Computed values

Compound	Space group	System	Functional	Result
Cu2TiSe3	C2/m	on the lattice of Cu2HfSe3	HISS+SOC	computed energy band gap 1.25 eV
WTi2TaC4	R3m	-	GGA-PBEsol	lowest ω<sub>opt</sub>(Γ) (< 0 if imaginary) 92.93 cm⁻¹